First-principles data

r2SCAN+rVV10 with HSE06 band edges predicts that R-3m RbErS2(10-14) on R3m InGaZnO4(11-20) (remark: 4f levels left out) has a ΔEv (RbErS₂ relative to InGaZnO₄) of 1.08 eV and a ΔEc (RbErS₂ relative to InGaZnO₄) of 1.25 eV.